First-principles data

r2SCAN gives a substitutional carbon impurity at the nitrogen site in wurtzite AlN (space group #186) (relaxed off-site C, interstitial–vacancy-like configuration, defect charge +5) a distance from C to Al (the 3rd to 4th nearest Al among the neighbors of C and of its starting site) of 3.12 Å, a stretching force constant between C and Al (the 3rd to 4th nearest Al among the neighbors of C and of its starting site) of -0.4 eV/Å², a distance from C to Al (the 5th nearest Al among the neighbors of C and of its starting site) of 4.32 Å and a stretching force constant between C and Al (the 5th nearest Al among the neighbors of C and of its starting site) of 0.0 eV/Å².